Compound, Symmetry, Method, Remark, Highest Γ-point phonon frequency [cm⁻¹]
Hf-Fe-Ru-Sn compound HfFeRuSn, "F-43m, No. 216", r2SCAN, without LO-TO splitting, 229
RhF4, Fdd2, r2SCAN, without LO-TO splitting, 683
ZnCa3ON2, "P4/mmm, No. 123", r2SCAN, without LO-TO splitting, 699
KCuAlF6, Pnma, r2SCAN, has imaginary modes; without LO-TO splitting, 684
strontium zinc tin selenide SrZnSnSe4, "Ama2, No. 40", r2SCAN+rVV10, without LO-TO splitting, 270
VPbO3Cl, "Pnma, No. 62", r2SCAN+rVV10, without LO-TO splitting, 994
double perovskite WMgLaNaO6, "C2/m, No. 12", r2SCAN, has imaginary modes; without LO-TO splitting, 879
magnesium chromium sulfide Mg6CrS8, "Fm-3m, No. 225", r2SCAN, without LO-TO splitting, 320